Calculated properties

Formula & Symmetry & Functional & Result \\
\hline
Hf2CuAu & P4mm & r²SCAN & nearest-neighbour Cu–Au distance 2.78 Å; nearest-neighbour Hf–Cu distance 2.78 Å; nearest-neighbour Hf–Au distance 2.85 Å \\
Cs2TlAlAs2 & Ibam & r2SCAN+rVV10 & nearest-neighbour Al–As distance 2.54 Å; nearest-neighbour Tl–As distance 3.25 Å; nearest-neighbour Cs–As distance 3.61 Å \\
monoclinic AuTl2Br5 & C2/m & r2SCAN+rVV10 & nearest-neighbour Au–Br distance 2.46 Å; nearest-neighbour Tl–Br distance 3.15 Å \\
triclinic CrMgP2O7 & P-1 & r2SCAN+U & nearest-neighbour P–O distance 1.50 Å; nearest-neighbour Cr–O distance 2.01 Å; nearest-neighbour Mg–O distance 2.03 Å \\
orthorhombic Ga2AgBa3 & Cmmm & r²SCAN & nearest-neighbour Ba–Ga distance 3.44 Å; nearest-neighbour Ba–Ag distance 3.49 Å \\
NiSi3 & P21/m & r²SCAN & nearest-neighbour Ni–Si distance 2.28 Å \\
orthorhombic Rh2Sc7Se2 & Imm2 & r²SCAN & nearest-neighbour Sc–Rh distance 2.60 Å; nearest-neighbour Sc–Se distance 2.77 Å \\
orthorhombic AlFeZr & Imma & r²SCAN & nearest-neighbour Fe–Al distance 2.57 Å; nearest-neighbour spacing d(Fe–Fe) 2.57 Å; nearest-neighbour Zr–Fe distance 2.96 Å \\